Calculated properties

triclinic SrTiCl6 [P1]
functional: an optimally tuned hybrid (PBE-based, with a spin-orbit correction)
calculated excess of the least direct gap over the band gap, by the optimally tuned hybrid: 0.05 eV

tetragonal KNaAl2Te4 [I422]
functional: r2SCAN+rVV10
remark: without LO-TO splitting
top optical phonon: 345 cm⁻¹

cubic Bi12SnO20 [I23]
functional: r2SCAN meta-GGA
density: 9.06 g/cm³
energy above competing phases: 16 meV/atom
cohesive energy: 3.98 eV/atom

hexagonal dipotassium diselenide [P63/m]
functional: r2SCAN meta-GGA
net moment: 0.0 μB per atom